First-principles data

Compound & Symmetry & Case & Functional & K0 [GPa] & measured \\
\hline
Al₂In₂Sc₃N₇ & No. 160 & - & PET-OMAD-S (machine-learned potential) & 200 & - \\
TiW₃Zr₂C₆ & No. 99 & - & PET-OMat-S (machine-learned potential) & 279 & - \\
Ga₂Co₂Y & No. 139 & - & PET-OMat-S (machine-learned potential) & 112 & - \\
rock-salt InTe & - & - & LDA & 54 & bulk modulus 69.7 GPa (6-coordinate) \\
NiLa₃N₃ & No. 123 & - & MACE-MPA-0 (machine-learned potential) & 108 & - \\
SiSb₄S₇ & No. 164 & - & r2SCAN+rVV10 & 39 & - \\
Al₇Ti & No. 225 & - & r²SCAN & 102 & - \\
GaIn₄As₅ & No. 82 & on the lattice of In4GaP5 & PBEsol & 93 & - \\
GaMg₇ & No. 187 & on the lattice of Mg7Sn & PBEsol & 33 & - \\
SnPb₇S₈ & No. 225 & - & PBEsol & 60 & - \\
Al₅Ni₆Si & No. 65 & - & r²SCAN & 182 & - \\
Al₄Nb₂Dy & No. 139 & - & MACE-MPA-0 (machine-learned potential) & 109 & - \\
BiBa₄Te₂I & No. 139 & - & LDA & 34 & - \\
BiGaO2S & P4mm & - & MACE-MPA-0 (machine-learned potential) & 100 & - \\
ScNiSb & F-43m & on the lattice of LuNiSb & SevenNet-0 (machine-learned potential) & 76 & - \\
CrCa₂N₃ & No. 2 & - & r²SCAN & 110 & - \\